gas-phase reaction Pd(mmp)2 → Pd(mmp) + mmp, mmp: 1-methoxy-2-methyl-2-propoxo by CCSD(T)//PBE0-D3(BJ) (remark: not checked against measurements) => BDE at 298 K 354.9 kJ mol⁻¹
gas-phase reaction ReCp(C2Me2)(CO)2 → ReCp(C2Me2)(CO) + CO, C2Me2: 2-butyne by CCSD(T)//PBE0-D3(BJ) (remark: not checked against measurements) => BDE at 298 K 136.7 kJ mol⁻¹
gas-phase reaction BF2(OH) → BF2 + OH by PBE0-D3(BJ) (remark: not checked against measurements) => BDE at 298 K 612.1 kJ mol⁻¹, reaction entropy ΔS_r (298 K, 1 bar) 158 J/(mol K)
the gas-phase reaction Zn(OAc)2 → Zn(OAc) + OAc by PBE0-D3(BJ) (remark: not checked against measurements) => BDE at 298 K 410.9 kJ mol⁻¹, reaction entropy ΔS_r (298 K, 1 bar) 189 J/(mol K)
gas-phase reaction InCl2(Me-amd) → InCl2 + Me-amd, Me-amd: N,N'-dimethylacetamidinato by CCSD(T)//PBE0-D3(BJ) (remark: not checked against measurements; the program warned about an electronic state) => BDE at 298 K 364.9 kJ mol⁻¹
gas-phase reaction Sn(NMe2)4 → Sn(NMe2)3 + NMe2 by ωB97M-V//PBE0-D3(BJ) (remark: not checked against measurements) => BDE at 298 K 238.3 kJ mol⁻¹, Δ_rG (298 K, 1 bar) 178 kJ mol⁻¹, Δ_rG (500 K, 1 bar) 135 kJ mol⁻¹, Δ_rG (700 K, 1 bar) 92 kJ mol⁻¹
the gas-phase reaction SnF4(thf) → SnF4 + THF, thf: tetrahydrofuran by ωB97M-V//PBE0-D3(BJ) (remark: not checked against measurements) => BDE at 298 K 101.7 kJ mol⁻¹, Δ_rG (298 K, 1 bar) 56 kJ mol⁻¹, Δ_rG (500 K, 1 bar) 23 kJ mol⁻¹, Δ_rG (700 K, 1 bar) -9 kJ mol⁻¹
gas-phase reaction LaCp2Br → LaCp2 + Br by ωB97M-V//PBE0-D3(BJ) (remark: not checked against measurements) => BDE at 298 K 467.1 kJ mol⁻¹, Δ_rG (298 K, 1 bar) 435 kJ mol⁻¹, Δ_rG (500 K, 1 bar) 412 kJ mol⁻¹, Δ_rG (700 K, 1 bar) 388 kJ mol⁻¹
gas-phase reaction BiMe2(SiH3) → BiMe2 + SiH3 by CCSD(T)//PBE0-D3(BJ) (remark: not checked against measurements) => BDE at 298 K 218.1 kJ mol⁻¹
gas-phase reaction Ru(CO)4(NCMe) → Ru(CO)4 + MeCN, NCMe: acetonitrile by r²SCAN-D4//PBE0-D3(BJ) (remark: this method missed its lab check) => BDE at 298 K 94.5 kJ mol⁻¹
gas-phase reaction Sr(OAc)2 → Sr(OAc) + OAc by r²SCAN-D4//PBE0-D3(BJ) (remark: not checked against measurements) => BDE at 298 K 496.2 kJ mol⁻¹
gas-phase reaction ZnCl2(NMe3) → ZnCl2 + NMe3 by CCSD(T)//PBE0-D3(BJ) (remark: not checked against measurements) => BDE at 298 K 116.5 kJ mol⁻¹
the gas-phase reaction SbH2(OiPr) → SbH2 + OiPr by r²SCAN-D4//PBE0-D3(BJ) (remark: not checked against measurements) => BDE at 298 K 253.1 kJ mol⁻¹
gas-phase reaction SbH2I → SbH2 + I by ωB97M(2)//PBE0-D3(BJ) => BDE at 298 K 208.3 kJ mol⁻¹
the gas-phase reaction HfPh(NMe2)3 → Hf(NMe2)3 + Ph by ωB97M-V//PBE0-D3(BJ) (remark: not checked against measurements) => BDE at 298 K 388.7 kJ mol⁻¹, Δ_rG (298 K, 1 bar) 336 kJ mol⁻¹, Δ_rG (500 K, 1 bar) 298 kJ mol⁻¹, Δ_rG (700 K, 1 bar) 260 kJ mol⁻¹
gas-phase reaction CoCl2(thf) → CoCl2 + THF, thf: tetrahydrofuran by ωB97M-V//PBE0-D3(BJ) (remark: this method missed its lab check) => BDE at 298 K 90.0 kJ mol⁻¹, Δ_rG (298 K, 1 bar) 49 kJ mol⁻¹, Δ_rG (500 K, 1 bar) 19 kJ mol⁻¹, Δ_rG (700 K, 1 bar) -11 kJ mol⁻¹
gas-phase reaction B(SH)3 → B(SH)2 + SH by ωB97M-V//PBE0-D3(BJ) (remark: not checked against measurements) => BDE at 298 K 426.4 kJ mol⁻¹, Δ_rG (298 K, 1 bar) 378 kJ mol⁻¹, Δ_rG (500 K, 1 bar) 345 kJ mol⁻¹, Δ_rG (700 K, 1 bar) 313 kJ mol⁻¹
gas-phase reaction SnCl2(OH)2 → SnCl(OH)2 + Cl by r²SCAN-D4//PBE0-D3(BJ) => BDE at 298 K 349.0 kJ mol⁻¹
gas-phase reaction TiCl4 → TiCl3 + Cl by ωB97M-V//PBE0-D3(BJ) (remark: may be wrong, to judge by measurements) => BDE at 298 K 351.7 kJ mol⁻¹, Δ_rG (298 K, 1 bar) 308 kJ mol⁻¹, Δ_rG (500 K, 1 bar) 278 kJ mol⁻¹, Δ_rG (700 K, 1 bar) 249 kJ mol⁻¹
gas-phase reaction WF6(PH3) → WF6 + PH3 by PBE0-D3(BJ) (remark: this method missed its lab check; a ligand is only loosely held) => BDE at 298 K 1.4 kJ mol⁻¹, reaction entropy ΔS_r (298 K, 1 bar) 79 J/(mol K)
gas-phase reaction GeCpCl3 → GeCl3 + Cp by PBE0-D3(BJ) (remark: not checked against measurements) => BDE at 298 K 244.0 kJ mol⁻¹, reaction entropy ΔS_r (298 K, 1 bar) 194 J/(mol K)
the gas-phase reaction Ti(C5Me5)(NH2)3 → Ti(C5Me5)(NH2)2 + NH2 by CCSD(T)//PBE0-D3(BJ) (remark: not checked against measurements) => BDE at 298 K 333.2 kJ mol⁻¹
gas-phase reaction YCp2(iBu) → YCp2 + iBu by r²SCAN-D4//PBE0-D3(BJ) (remark: not checked against measurements) => BDE at 298 K 267.8 kJ mol⁻¹
gas-phase reaction Si2Cl6 → SiCl3 + SiCl3 by CCSD(T)//PBE0-D3(BJ) => BDE at 298 K 323.8 kJ mol⁻¹
gas-phase reaction Ta(NEt)Cl3 → Ta(NEt)Cl2 + Cl by PBE0-D3(BJ) => BDE at 298 K 472.4 kJ mol⁻¹, reaction entropy ΔS_r (298 K, 1 bar) 142 J/(mol K)
gas-phase reaction NbEt5 → NbEt4 + Et by ωB97M(2)//PBE0-D3(BJ) (remark: not checked against measurements) => BDE at 298 K 196.4 kJ mol⁻¹
the gas-phase reaction TaCl4(acac) → TaCl3(acac) + Cl, acac: acetylacetonato by r²SCAN-D4//PBE0-D3(BJ) => BDE at 298 K 357.2 kJ mol⁻¹
gas-phase reaction AlH3(NMe3) → AlH2(NMe3) + H by CCSD(T)//PBE0-D3(BJ) (remark: not checked against measurements) => BDE at 298 K 370.2 kJ mol⁻¹
gas-phase reaction Hf(NMe2)4(NH3) → Hf(NMe2)4 + NH3 by ωB97M-V//PBE0-D3(BJ) (remark: not checked against measurements) => BDE at 298 K 44.2 kJ mol⁻¹, Δ_rG (298 K, 1 bar) 0.0 kJ mol⁻¹, Δ_rG (500 K, 1 bar) -29 kJ mol⁻¹, Δ_rG (700 K, 1 bar) -58 kJ mol⁻¹
gas-phase reaction ZrCp2(OH)2 → ZrCp2(OH) + OH by ωB97M(2)//PBE0-D3(BJ) (remark: not checked against measurements) => BDE at 298 K 444.7 kJ mol⁻¹
gas-phase reaction CH2 → CH + H by ωB97M-V//PBE0-D3(BJ) in PySCF => BDE at 298 K 421.7 kJ mol⁻¹
gas-phase reaction GeMe(NH2)3 → GeMe(NH2)2 + NH2 by r²SCAN-D4//PBE0-D3(BJ) (remark: not checked against measurements) => BDE at 298 K 339.6 kJ mol⁻¹